Calculations on the gas-phase ion-pair formation e⁻ + SiF2(NH2) → SiF2⁺ + NH2⁻ + e⁻ with B2GP-PLYP-D3(BJ)//ωB97X-D3(BJ) (remark: not checked against measurements) yield a thermochemical threshold E_th(0 K) of 12.57 eV.
With hybrid DFT (HSE06), we obtain for interstitial Li in alpha-quartz SiO2 in P3_221 (remark: a lower state may be missing; the host's gap may be too narrow; this method missed its lab check) a (+/0) defect level above the top of the valence band of 7.44 eV and a (+/0) defect level below the bottom of the conduction band of 0.38 eV.
With LAK on r²SCAN geometries, we obtain for a Ga atom (bonded to 4 O; to 5 O without the defect; 3.13 Å from the defect) at an O vacancy (charge +2; the missing O was bonded to 1 In, 1 Ga and 2 Zn; nearest metals Zn at 1.8 Å, Zn at 1.8 Å, Ga at 2.7 Å, In at 3.0 Å and Zn at 3.0 Å) in amorphous phase of InGaZnO4 (3 K/ps quench) (remark: such values missed their lab check; a learned potential made the glass; includes a lasting rearrangement of the glass) a gallium-71 quadrupolar coupling C_Q of 20.3 MHz.
With scalar-relativistic MP2, we obtain for a free pair of neutral sodium and magnesium atoms (pair energy minus the sum of the isolated-atom energies, lowest state found) (remark: not checked against measurements) an E_int at R = 1.4 Å of 8.916 eV, an E_int at R = 1.5 Å of 6.963 eV, an E_int at R = 1.6 Å of 5.547 eV, an E_int at R = 1.8 Å of 3.593 eV, an E_int at R = 2 Å of 2.293 eV and an E_int at R = 2.2 Å of 1.400 eV.
Calculations on the reaction Hf* + 4 CF3COOH(g) → Hf vacancy holding 4 H + Hf(CF3COO)4(g) at a top Hf atom (originally bonded to 6 O) on clean (-111) facet of m-HfO2 (A = 1.31 nm² per surface cell) with r²SCAN+rVV10 (remark: this method missed its lab check on which materials etch) yield an overall reaction energy, normalised to the number of atoms removed of -1.86 eV.
Calculations on the polar o-phase of Hf0.5Zr0.5O2 (Pca2₁) (film orientation (111), biaxial strain +3%, one Hf16Zr16O64 SQS, switching path: uniform, via tetragonal) with DFT (LDA) (remark: not checked against measurements; the tetragonal structure is no minimum here, so the path may pass by others) yield a P_s along c (ΔP/2) of 47.7 μC/cm².
With RPBE on r²SCAN geometries, we obtain for vacancy-assisted W migration in trigonal Ta2N in P-31m (occupying the Ta lattice site, associated with a missing Ta atom) (remark: not checked against measurements; activation energies built on it missed their lab check) an activation energy for migration within the (001) plane of 3.52 eV, an upper bound on the 3D migration barrier of 4.07 eV and a highest saddle-point energy for solute jumps, relative to the most stable solute–vacancy pair of 3.52 eV.
Calculations on an N atom (bonded to 2 N, and to 2 Ru of the surface) of intact adsorbed benzotriazole on Ru(0001)-p(2×2)-O (θ = 1/4, hcp sites) (at a coverage of 0.99/nm²) with RPBE ΔSCF on r²SCAN+rVV10 geometries (remark: not checked against measurements) yield a core-level N 1s binding-energy shift (relative to N bonded to 2 N in gaseous benzotriazole, after adding the adsorbate-free surface's work function) of -0.56 eV.
With LAK ΔSCF on r²SCAN geometries, we obtain for an O atom (neighbours Zn at 1.95 Å (which has 4 O), In at 2.08 Å (4 O), In at 2.20 Å (6 O), Zn at 2.22 Å (5 O); 2.69 Å from the defect) at an O vacancy holding one H (charge +1; as H on metal; the missing O was bonded to 1 In and 3 Zn; nearest metals In at 2.0 Å, Zn at 2.1 Å, Zn at 2.2 Å, Zn at 2.7 Å and Zn at 3.2 Å) in amorphous In-Ga-Zn oxide (In:Ga:Zn = 3:1:1) (remark: not checked against measurements; a learned potential made the glass; without the cell's charged background, about 0.2 eV higher per unit of positive charge) an oxygen 1s core-level binding energy minus its mean value in the film without defects of 0.06 eV.
Calculations on an In atom (bonded to 5 O; 3.43 Å from the defect) at an O vacancy (charge 0; the missing O was bonded to 1 In and 2 Zn; nearest metals In at 1.8 Å, Zn at 1.8 Å, Zn at 2.2 Å, Zn at 2.8 Å and In at 3.4 Å) in amorphous In-Ga-Zn oxide (In:Ga:Zn = 1:1:2) with LAK on r²SCAN geometries (remark: such values missed their lab check, which had only other elements; a learned potential made the glass) yield a QCC C_Q for In-115 of 331 MHz.
With hybrid DFT (HSE06), we obtain for oxygen vacancy in 1:3:6 amorphous In-Ga-Zn oxide (In:Ga:Zn cation ratio) (averaged over sites) (remark: a learned potential made the glass; probably too shallow; leaves out levels buried in the valence band, so may be too shallow; some of its traps are shallow in r2SCAN, and may ionise in a larger cell) an ε_def − E_CBM (occupied Kohn-Sham level), q = 0 of -1.70 eV.
Calculations on a proton bound to O at the 180° domain wall on (100) in polar orthorhombic (Pca21) HfO2 (with the tetragonal pattern kept and the polar layers in register, charge +1, defect at (0.25, 0.75, 0.25) of the non-polar parent's cell, 3-fold O site, one defect per 51 Å² of wall) with r²SCAN+rVV10 (remark: not checked against measurements; the fixed cell favours places midway through a step; uncorrected for its images' field, which can attract the wall) yield a defect–wall interaction energy, with attraction counted as positive of 0.007 eV.
With rev-vdW-DF2//r²SCAN+rVV10, we obtain for an inhibitor layer of (dimethylamino)trimethylsilane (bound by SiMe3(NMe2) → SiC5H14N* + ½ H2) on clean TiN(100) surface (slab cell with a surface area of 1.78 nm²) (remark: r2SCAN+rVV10 missed its lab check on layers' densities and losses; its electronic state is in doubt; this layer may not form) a saturated surface coverage, with filling stopped when sites run out or the energy gain per further molecule is more than 0.5 eV below that of the first of 2.2 molecules per nm².
With PBEsol on r²SCAN+rVV10 geometries, we obtain for a rutile TiO2 supercell (8 formula units) containing 1 oxygen vacancy and 2 Al substituting for Ti (lowest-energy config. found, (001) film strained to match RuO2, s.g. Cm, ideal rutile axes a ≤ b) (remark: this method missed its lab check) an a-axis high-frequency permittivity ε_∞ of 5.69, a high-frequency dielectric constant along b of 5.69 and a clamped-ion dielectric constant in the c direction of 6.53.
Calculations on the reaction SiCl2(g) → SiCl2* (addition to dangling bonds; the Si atom bridges the two sites) at two bonded surface atoms (bare Ge and bare Ge) on hydrogen-passivated silicon (110) surface outside the reaction site (lateral cell area of 1.25 nm²) with r²SCAN+rVV10 yield a ZPE(product) − ZPE(separated reactants) of 0.08 eV.
With ωB97M-V//r²SCAN+rVV10, we obtain for the reaction Hf* + 4 Cl* + 2 HI(g) → Hf vacancy + HfCl2I2(g) + 2 HCl(g) at a top Hf atom (originally bonded to 4 O and 3 Cl) on Cl-terminated m-HfO2(-111) (9.2 Cl nm⁻²) (A = 1.31 nm² per surface cell) (remark: r2SCAN+rVV10 missed its lab check on which materials etch; includes the strain of a crowded layer; may include a rearrangement of the surface) an overall reaction energy, normalised to the number of atoms removed of 2.08 eV.